crystal; space group; case; method; remark; formation energy [eV]
Hf2NbSe2Te4; #156; neutral vacant Te site (site 4 of 4), relative to the pure elements, supercell of 36 atoms; mBEEF; doubtful: it includes the strain energy of another functional's geometry; 2.80